Calculated properties

formula; space group; functional; V/N [Å^3/atom]
rhombohedral Mo3Se8Sn; R-3; r2SCAN; 21.9
tetragonal CaHfPt2; P4/mmm; mBEEF; 19.8
tetragonal MoNbTaW; P4mm; PET-OMat-S (machine-learned potential); 17.0
orthorhombic HfN3Ti2; Immm; r2SCAN+D3(BJ)-ATM; 10.2